Simulation summary

At the HSE06 level, the complex formed by a Si dopant on a Zr site and a C dopant on an O site in m-zirconium dioxide (charge +1, spin 1/2, on the O site with 4 Zr at a mean 2.21 Å, about C1 symmetry, nucleus: Zr with 7 O at 2.02 to 2.41 Å, 3.39 Å from the atom with the most spin) (remark: this charge is never the stable one) shows a ⁹¹Zr quadrupole coupling constant CQ of -38.6 MHz, an EFG asymmetry parameter η of 0.43, a net unpaired spin inside the atomic Voronoi polyhedron of 0.006 electrons, a local s-channel spin population (PAW-sphere projection) of 0.001 electrons, a spin-up minus spin-down p occupation in the atom's PAW sphere of 0.001 electrons and a d-orbital spin population in the atom's PAW sphere of 0.003 electrons.